Relaxed structures from a DFT study of interstitial O at the perfect basal screw dislocation in GaN (P63mc)

They can include metastable forms and reference structures, such as a clean host or a free molecule. Learned potentials proposed many of the starting structures, and made any amorphous part.

The defect in the dipole's cell (Ga288N288O, charge -1, net moment 1 μB), relaxed in r2SCAN:
577
Lattice="16.6421 -15.5336 1.5917 16.5744 15.5336 -1.592 0 0 12.7345" pbc="T T T"
Ga 10.363 8.084 -0.657
N 23.268 7.436 -0.627
Ga 23.292 5.465 -0.49
N 12.204 7.454 -0.491
Ga 21.435 8.087 -0.473
N 21.433 10.046 -0.477
Ga 12.205 10.673 -0.529
Ga 12.219 5.505 -0.42
N 17.734 7.462 -0.387
Ga 15.895 8.096 -0.397
N 15.895 10.046 -0.419
Ga 17.734 10.683 -0.398
N 15.904 4.869 -0.298
N 21.441 4.868 -0.335
Ga 17.742 5.51 -0.289
N 17.729 12.634 -0.335
Ga 15.888 13.27 -0.33
N 23.244 2.242 -0.183
N 12.201 2.266 -0.171
N 17.72 2.278 -0.087
Ga 15.893 2.92 -0.119
Ga 21.439 2.91 -0.121
N 26.071 2.281 -0.011
Ga 17.756 0.331 0.14
Ga 29.805 2.913 0.135
N 15.923 -0.312 0.156
N 21.438 -0.329 0.227
Ga 12.236 0.321 0.195
N 3.865 2.273 0.198
N 17.767 -2.9 0.328
Ga 15.93 -2.26 0.31
Ga 23.266 0.324 0.303
N 12.244 -2.91 0.403
Ga 21.455 -2.274 0.408
N 10.425 -0.322 0.389
Ga 12.248 -4.856 0.506
Ga 10.41 -2.267 0.548
Ga 23.304 -4.863 0.616
N 23.288 -2.918 0.569
Ga 7.61 2.9 0.552
N 7.615 4.849 0.598
N 10.409 -5.486 0.681
Ga 26.054 5.476 0.671
N 27.008 -5.501 0.879
Ga 27.007 -2.289 0.921
N 9.431 7.44 0.925
Ga 24.203 8.077 0.934
Ga 6.698 -4.845 0.968
N 6.687 -2.889 0.979
N 27.039 -0.359 0.954
Ga 9.445 5.49 0.952
N 28.848 -2.917 1.138
N 24.246 4.809 1.096
N 20.496 7.459 1.13
Ga 13.131 8.091 1.109
N 13.132 10.037 1.073
Ga 20.502 10.677 1.128
Ga 4.85 -2.27 1.178
N 9.391 2.249 1.246
N 13.146 4.863 1.199
Ga 20.505 5.506 1.248
N 14.971 7.458 1.195
Ga 18.66 8.095 1.198
N 18.66 10.048 1.188
Ga 14.968 10.681 1.171
N 14.965 12.63 1.244
Ga 6.644 0.347 1.315
Ga 28.838 0.292 1.304
N 18.662 4.872 1.311
Ga 14.982 5.508 1.278
Ga 18.653 13.268 1.266
N 4.835 -0.319 1.383
N 32.53 -0.314 1.414
Ga 24.262 2.819 1.358
Ga 13.134 2.917 1.41
Ga 1.141 0.328 1.459
N 14.964 2.276 1.486
N 20.459 2.269 1.483
Ga 18.645 2.92 1.486
Ga 27.079 2.898 1.563
N 15.048 -13.265 1.69
Ga 18.685 -12.613 1.74
Ga 14.997 0.327 1.73
N 28.862 2.238 1.696
N 13.172 -0.318 1.802
N 18.675 -0.316 1.754
Ga 20.511 0.328 1.781
Ga 4.797 2.922 1.829
N 18.706 -10.663 1.904
Ga 15.035 -10.024 1.916
N 15.007 -2.903 1.917
Ga 18.691 -2.264 1.913
N 13.209 -10.673 1.986
Ga 20.54 -10.025 1.987
N 15.021 -8.073 1.994
Ga 18.7 -7.437 2.004
N 18.697 -5.489 1.998
Ga 15.013 -4.851 2.002
N 20.524 -2.912 2
Ga 13.169 -2.267 1.968
N 24.2 -0.372 1.993
Ga 9.443 0.321 1.97
N 6.592 2.24 2.016
N 20.537 -8.079 2.082
Ga 13.179 -7.439 2.076
N 13.177 -5.49 2.091
Ga 20.539 -4.859 2.06
N 24.233 -5.511 2.234
N 9.46 -2.906 2.182
Ga 24.206 -2.301 2.183
N 27.021 4.78 2.195
Ga 6.666 5.485 2.18
N 9.467 -8.098 2.266
Ga 24.234 -7.459 2.278
Ga 9.471 -4.859 2.284
N 7.634 -5.495 2.536
Ga 26.069 -4.867 2.454
N 26.051 -2.924 2.484
Ga 26.01 0.203 2.481
O 25.719 2.063 2.474
N 23.265 7.432 2.546
Ga 10.362 8.085 2.53
Ga 7.637 -2.258 2.559
N 10.39 4.851 2.587
Ga 23.274 5.465 2.675
N 12.204 7.454 2.695
Ga 21.432 8.085 2.706
N 21.433 10.043 2.705
Ga 12.203 10.672 2.656
N 3.918 -2.902 2.769
Ga 29.764 -2.265 2.763
N 7.683 -0.311 2.76
Ga 10.379 2.91 2.835
N 21.419 4.87 2.844
Ga 12.22 5.505 2.765
N 17.733 7.462 2.796
Ga 15.894 8.097 2.787
N 15.894 10.047 2.765
Ga 17.733 10.683 2.785
N 17.727 12.634 2.848
N 29.768 -0.315 2.906
N 15.902 4.869 2.886
Ga 17.74 5.51 2.893
Ga 15.886 13.273 2.852
N 2.075 -0.315 3.025
Ga 3.899 0.337 3.021
Ga 31.587 0.33 3.019
N 23.131 2.235 3.018
N 12.203 2.266 3.012
N 17.716 2.278 3.097
Ga 15.889 2.919 3.065
Ga 21.364 2.914 3.06
N 17.76 -13.259 3.309
Ga 15.926 -12.618 3.317
N 15.921 -0.313 3.339
Ga 17.754 0.329 3.323
N 21.414 -0.335 3.416
Ga 12.237 0.321 3.378
N 3.863 2.273 3.38
Ga 29.696 2.92 3.364
N 15.949 -10.667 3.496
Ga 17.781 -10.024 3.502
N 17.766 -2.902 3.513
Ga 15.929 -2.262 3.493
Ga 23.242 0.325 3.503
N 21.468 -10.661 3.58
Ga 12.257 -10.042 3.606
N 17.778 -8.075 3.588
Ga 15.939 -7.438 3.587
N 15.937 -5.488 3.593
Ga 17.775 -4.85 3.583
N 12.242 -2.916 3.585
Ga 21.446 -2.276 3.597
N 10.426 -0.323 3.571
N 12.244 -8.088 3.668
Ga 21.465 -7.45 3.689
N 21.459 -5.504 3.669
Ga 12.242 -4.864 3.686
Ga 10.41 -2.268 3.73
Ga 7.612 2.901 3.736
Ga 10.397 -7.468 3.846
Ga 23.299 -4.872 3.808
N 23.275 -2.933 3.769
N 7.617 4.849 3.782
N 23.303 -8.097 3.853
N 10.405 -5.508 3.861
Ga 26.044 5.412 3.864
N 27.005 -5.499 4.069
Ga 6.7 -4.855 4.147
Ga 26.999 -2.289 4.105
N 27.005 -0.361 4.093
Ga 9.446 5.491 4.137
N 9.431 7.442 4.111
Ga 24.206 8.066 4.11
N 6.688 -2.897 4.16
N 28.84 -2.919 4.324
N 24.199 4.843 4.271
N 20.495 7.465 4.313
Ga 13.131 8.095 4.295
N 13.131 10.042 4.259
Ga 20.501 10.679 4.309
Ga 4.852 -2.273 4.36
N 9.393 2.248 4.429
N 13.147 4.864 4.383
Ga 20.497 5.512 4.432
N 14.971 7.459 4.379
Ga 18.658 8.098 4.381
N 18.659 10.05 4.37
Ga 14.966 10.685 4.354
N 14.962 12.635 4.426
Ga 18.654 13.269 4.447
Ga 6.645 0.347 4.497
Ga 28.783 0.334 4.498
N 18.655 4.875 4.496
Ga 14.981 5.509 4.462
N 4.838 -0.321 4.564
N 32.529 -0.31 4.591
Ga 1.141 0.33 4.638
Ga 13.134 2.917 4.594
Ga 24.034 2.893 4.572
N 25.676 2.027 4.745
N 14.964 2.276 4.672
N 20.438 2.275 4.689
Ga 18.628 2.923 4.678
N 14.975 -13.254 4.885
Ga 18.683 -12.612 4.919
N 18.668 -0.315 4.942
Ga 14.997 0.327 4.914
N 13.171 -0.319 4.984
Ga 20.502 0.333 4.971
N 28.772 2.286 4.964
Ga 4.8 2.924 5.009
N 18.705 -10.662 5.085
Ga 15.016 -10.028 5.098
N 15.006 -2.903 5.1
Ga 13.168 -2.269 5.149
Ga 18.688 -2.262 5.099
N 13.181 -10.667 5.18
Ga 20.54 -10.024 5.171
N 15.013 -8.076 5.176
Ga 13.172 -7.44 5.25
Ga 18.699 -7.437 5.186
N 18.697 -5.489 5.182
Ga 15.011 -4.852 5.183
Ga 20.538 -4.856 5.247
N 20.522 -2.909 5.193
N 24.165 -0.376 5.187
Ga 9.443 0.32 5.153
N 6.593 2.239 5.198
N 20.537 -8.078 5.268
N 13.174 -5.492 5.269
N 9.467 -8.134 5.445
N 24.235 -5.501 5.426
N 9.461 -2.908 5.362
Ga 24.204 -2.288 5.375
Ga 6.668 5.488 5.362
Ga 24.236 -7.451 5.466
Ga 9.47 -4.862 5.462
Ga 27.013 3.01 5.511
N 27.013 4.929 5.463
Ga 26.072 -4.849 5.644
Ga 25.962 0.33 5.614
N 7.636 -5.502 5.716
N 26.053 -2.901 5.679
Ga 7.638 -2.259 5.74
N 23.261 7.464 5.733
Ga 10.363 8.092 5.714
N 10.391 4.851 5.771
Ga 12.198 10.691 5.837
Ga 29.761 -2.254 5.94
N 7.684 -0.313 5.942
Ga 12.22 5.507 5.949
Ga 23.26 5.512 5.868
N 12.203 7.456 5.879
Ga 21.426 8.098 5.889
N 15.894 10.049 5.947
N 21.43 10.052 5.889
N 3.918 -2.9 5.95
Ga 10.379 2.91 6.018
N 21.415 4.883 6.029
N 17.733 7.465 5.981
Ga 15.894 8.099 5.97
Ga 17.734 10.684 5.968
N 17.73 12.635 6.03
Ga 15.889 13.273 6.033
N 29.762 -0.303 6.07
N 15.902 4.871 6.071
Ga 17.74 5.513 6.08
N 2.077 -0.313 6.204
Ga 3.902 0.337 6.202
Ga 31.59 0.328 6.195
N 12.203 2.266 6.196
N 23.118 2.268 6.233
N 17.712 2.281 6.293
Ga 15.886 2.921 6.254
Ga 21.347 2.93 6.265
N 17.757 -13.257 6.483
Ga 15.924 -12.613 6.482
N 15.919 -0.312 6.524
Ga 17.751 0.332 6.511
Ga 29.775 2.935 6.542
N 21.419 -0.32 6.608
Ga 12.237 0.321 6.561
N 3.867 2.273 6.559
N 15.947 -10.663 6.672
Ga 17.78 -10.022 6.681
N 17.764 -2.9 6.699
Ga 15.928 -2.26 6.676
Ga 23.245 0.352 6.696
N 21.47 -10.66 6.762
Ga 12.267 -10.001 6.803
N 17.776 -8.072 6.771
Ga 15.938 -7.434 6.765
N 15.936 -5.485 6.775
Ga 17.775 -4.848 6.766
N 12.243 -2.914 6.768
Ga 21.451 -2.263 6.785
N 10.426 -0.323 6.754
N 12.25 -8.057 6.855
Ga 21.468 -7.443 6.873
N 21.466 -5.495 6.854
Ga 12.241 -4.862 6.866
Ga 10.41 -2.268 6.912
Ga 7.613 2.901 6.918
N 23.304 -8.094 7.037
Ga 10.394 -7.462 7.02
N 10.404 -5.501 7.039
Ga 23.305 -4.851 7.001
N 23.285 -2.906 6.975
N 7.617 4.849 6.964
N 25.977 2.398 7.122
Ga 26.031 5.528 7.091
N 27.006 -5.493 7.252
Ga 6.699 -4.852 7.327
N 6.688 -2.894 7.341
Ga 26.993 -2.214 7.295
N 26.99 -0.264 7.295
Ga 9.445 5.492 7.319
N 9.431 7.443 7.292
Ga 24.194 8.097 7.306
N 13.131 10.047 7.436
N 28.831 -2.896 7.503
Ga 4.851 -2.272 7.542
N 24.2 4.917 7.457
N 20.497 7.471 7.501
Ga 13.131 8.099 7.475
Ga 14.968 10.686 7.537
Ga 20.501 10.683 7.495
N 9.393 2.248 7.612
N 13.147 4.864 7.567
Ga 14.981 5.511 7.647
Ga 20.503 5.52 7.623
N 14.97 7.461 7.562
Ga 18.659 8.1 7.566
N 18.659 10.051 7.554
N 14.967 12.634 7.608
Ga 18.654 13.27 7.631
N 4.837 -0.319 7.747
Ga 6.645 0.347 7.68
Ga 28.803 0.357 7.668
Ga 24.215 2.947 7.655
N 18.661 4.878 7.682
N 32.536 -0.312 7.767
Ga 1.148 0.33 7.818
Ga 13.133 2.918 7.779
N 14.963 2.277 7.859
N 20.445 2.283 7.889
Ga 18.633 2.927 7.871
N 15.019 -13.257 8.064
Ga 18.689 -12.61 8.094
N 18.671 -0.312 8.128
Ga 14.995 0.328 8.099
N 28.848 2.304 8.124
N 13.17 -0.318 8.168
Ga 20.503 0.341 8.159
Ga 4.799 2.924 8.191
N 18.708 -10.66 8.263
Ga 15.033 -10.014 8.281
N 15.008 -2.898 8.284
Ga 13.168 -2.267 8.332
Ga 18.689 -2.26 8.283
Ga 9.443 0.32 8.337
N 13.203 -10.647 8.361
Ga 20.542 -10.021 8.351
N 15.02 -8.064 8.36
N 20.538 -8.074 8.45
Ga 13.181 -7.42 8.434
Ga 18.701 -7.433 8.368
N 18.699 -5.485 8.365
Ga 15.014 -4.845 8.366
Ga 20.54 -4.849 8.43
N 20.523 -2.902 8.377
N 24.254 -0.278 8.366
N 6.593 2.24 8.38
N 13.177 -5.476 8.452
N 9.461 -2.903 8.545
Ga 27.059 3.057 8.473
Ga 6.667 5.487 8.544
N 9.459 -8.052 8.644
Ga 24.238 -7.446 8.648
N 24.243 -5.496 8.608
Ga 9.471 -4.856 8.645
Ga 24.242 -2.226 8.557
N 27.04 4.983 8.639
Ga 26.077 -4.832 8.823
N 7.63 -5.479 8.905
N 26.068 -2.881 8.862
Ga 7.637 -2.258 8.923
Ga 26.043 0.469 8.894
N 23.262 7.468 8.929
Ga 10.363 8.091 8.893
N 10.39 4.851 8.953
Ga 12.202 10.687 9.019
N 3.919 -2.897 9.134
Ga 29.766 -2.252 9.117
N 7.683 -0.311 9.126
Ga 12.219 5.507 9.131
Ga 23.274 5.508 9.065
N 12.203 7.456 9.06
Ga 21.427 8.1 9.079
N 15.895 10.048 9.13
N 21.429 10.055 9.074
N 29.78 -0.304 9.24
Ga 10.377 2.909 9.202
N 21.433 4.884 9.216
N 17.735 7.464 9.166
Ga 15.895 8.098 9.154
Ga 17.735 10.684 9.152
N 17.732 12.635 9.214
Ga 15.89 13.27 9.217
N 15.904 4.871 9.255
Ga 17.743 5.513 9.266
N 2.077 -0.313 9.388
Ga 3.902 0.338 9.386
Ga 31.607 0.327 9.373
N 12.201 2.266 9.38
N 23.226 2.284 9.354
Ga 15.89 2.922 9.439
Ga 21.423 2.928 9.428
N 17.717 2.282 9.48
N 17.78 -13.258 9.664
Ga 15.958 -12.609 9.662
N 15.92 -0.31 9.708
Ga 12.236 0.321 9.745
Ga 17.752 0.334 9.696
N 3.87 2.273 9.744
Ga 29.827 2.938 9.692
N 21.446 -0.313 9.783
N 15.961 -10.658 9.852
N 21.469 -10.66 9.944
Ga 17.791 -10.018 9.863
Ga 17.777 -4.846 9.949
N 17.765 -2.898 9.882
Ga 15.929 -2.258 9.86
N 10.425 -0.322 9.939
Ga 23.272 0.366 9.869
N 26.02 2.291 9.909
Ga 12.291 -9.974 9.986
N 17.781 -8.069 9.953
N 12.26 -8.033 10.038
Ga 15.944 -7.428 9.95
N 15.938 -5.48 9.959
N 21.471 -5.491 10.034
N 12.245 -2.906 9.952
Ga 21.462 -2.26 9.962
Ga 21.47 -7.441 10.054
Ga 12.247 -4.852 10.053
N 23.299 -2.891 10.137
Ga 10.41 -2.267 10.096
Ga 7.61 2.9 10.102
N 7.615 4.849 10.147
N 23.304 -8.096 10.217
Ga 10.406 -7.428 10.212
N 10.408 -5.476 10.228
Ga 23.31 -4.842 10.174
Ga 26.057 5.552 10.256
N 27.009 -5.494 10.429
Ga 6.696 -4.842 10.516
N 6.687 -2.886 10.528
Ga 27.007 -2.225 10.484
N 27.036 -0.29 10.522
Ga 9.444 5.491 10.502
N 9.431 7.441 10.473
Ga 24.196 8.102 10.495
N 24.249 4.873 10.642
N 13.133 10.042 10.619
N 28.843 -2.902 10.685
Ga 4.849 -2.27 10.728
N 13.146 4.864 10.749
N 14.971 7.46 10.745
N 20.498 7.464 10.685
Ga 13.131 8.095 10.658
N 18.66 10.05 10.739
Ga 14.97 10.682 10.721
Ga 20.501 10.681 10.681
Ga 28.845 0.331 10.848
N 9.391 2.249 10.797
Ga 24.315 2.899 10.832
Ga 14.981 5.51 10.83
Ga 20.512 5.51 10.807
Ga 18.661 8.097 10.751
N 14.971 12.629 10.793
Ga 18.653 13.269 10.817
N 4.835 -0.318 10.933
Ga 6.643 0.347 10.865
N 18.669 4.875 10.865
N 32.537 -0.315 10.954
Ga 1.149 0.329 11.004
N 14.962 2.277 11.041
Ga 13.132 2.917 10.962
Ga 18.661 2.922 11.046
N 20.486 2.28 11.051
N 15.062 -13.259 11.237
N 28.916 2.275 11.246
Ga 18.694 -12.611 11.282
N 18.681 -0.311 11.306
Ga 14.996 0.328 11.283
Ga 20.516 0.338 11.335
N 18.709 -10.66 11.449
N 13.17 -0.316 11.353
Ga 4.796 2.922 11.379
Ga 27.118 2.971 11.352
N 13.224 -10.646 11.534
Ga 15.048 -10.012 11.464
Ga 20.543 -10.022 11.535
N 15.027 -8.062 11.544
N 18.699 -5.486 11.548
N 15.008 -2.898 11.468
Ga 13.169 -2.265 11.519
Ga 18.693 -2.26 11.464
N 24.272 -0.301 11.542
Ga 9.442 0.32 11.521
N 20.54 -8.075 11.631
Ga 13.188 -7.418 11.623
Ga 18.702 -7.434 11.552
N 13.18 -5.474 11.64
Ga 20.541 -4.853 11.61
Ga 15.017 -4.845 11.552
N 20.526 -2.905 11.551
N 6.591 2.241 11.566
N 9.46 -2.9 11.732
Ga 24.243 -2.245 11.733
Ga 6.666 5.484 11.728
N 9.462 -8.038 11.826
Ga 24.236 -7.453 11.828
N 24.239 -5.504 11.783
Ga 9.471 -4.851 11.835
N 27.055 4.904 11.757
Ga 26.075 -4.852 12.001
N 26.066 -2.908 12.036
N 7.63 -5.475 12.091
Ga 7.637 -2.256 12.11
Ga 26.081 0.396 12.105
N 10.389 4.851 12.137
N 3.918 -2.898 12.32
Ga 29.772 -2.267 12.304
N 7.682 -0.31 12.312
N 29.789 -0.32 12.437
Ga 10.377 2.909 12.385
N 2.073 -0.314 12.577
Ga 3.898 0.338 12.573
Ga 31.61 0.321 12.563
N 17.783 -13.26 12.853
Ga 15.96 -12.613 12.853
N 15.96 -10.662 13.042
N 21.467 -10.661 13.13
Ga 17.791 -10.021 13.051
N 17.782 -8.072 13.138
Ga 15.944 -7.432 13.138
N 15.938 -5.484 13.144
Ga 17.777 -4.848 13.133
Ga 12.294 -10 13.156
N 12.261 -8.053 13.219
Ga 21.467 -7.448 13.238
N 21.464 -5.5 13.217
N 23.303 -8.099 13.399
Ga 10.41 -7.44 13.401
